First-principles data

Solute Ag atoms in RhSi (Pnma, orthorhombic) (rich limits set by the pure elements or spontaneous vacancies, ignoring other compounds) was studied in PBEsol on r2SCAN geometries (remark: the same calculation in r2SCAN missed its lab check; this route is in doubt), where its equilibrium activation energy of diffusion by Rh vacancies, from its most stable site (Rh-rich) equals 6.11 eV and its equilibrium activation energy of diffusion by Rh vacancies, from its most stable site (Si-rich) equals 3.85 eV.